Computed values

## clean rutile SnO2(110) surface, reaction Sn* + SiBr4(g) → [1 Si in Sn's place]* + SnBr4(g) at a top Sn atom (originally bonded to 5 O), 1.29 nm² slab cell
rev-vdW-DF2//r2SCAN+rVV10 results
remark: not checked against measurements; sensitive to the slab's thickness
energy change of the conversion reaction: -1.75 eV

## a-SiO2, 1.4 free OH per square nanometre, reaction Si* + WF6(g) → [1 W in Si's place, with 2 F adsorbed]* + SiF4(g) at a top Si atom (originally bonded to 4 O), 1.45 nm² slab cell
rev-vdW-DF2//r2SCAN+rVV10 results
remark: not checked against measurements; a state may be metastable; another Si also takes a fifth neighbour, which the equation doesn't show; one patch of a glass that a learned potential made; the site is in a strained three-membered ring; the surface is metastable, as it has a lower form
energy change of the conversion reaction: -1.79 eV

## clean Cr2O3(01-12), reaction Cr* + TiF4(g) → [1 Ti in Cr's place, with 1 F adsorbed]* + CrF3(g) at a top Cr atom (originally bonded to 5 O), 1.32 nm² slab cell
RPBE//r2SCAN+rVV10 results
remark: not checked against measurements
energy change of the conversion reaction: 0.93 eV